Simulation summary

Crystal, Case, Method, Remark, Stable charge with the Fermi level at the VBM of Si0.5Ge0.5 [e], Stable charge with the Fermi level at the CBM of Si0.5Ge0.5 [e]
interstitial H near the interface of SiO2 on Si0.5Ge0.5(001) strained to Si, "4.0 Å into the Si0.5Ge0.5 from interface 2, bonded to 2 Si at charge +1, bonded to 1 Si at charge -1", r2SCAN, one site in one model; shallow levels aren't counted; its depth differs with its charge, 1, -1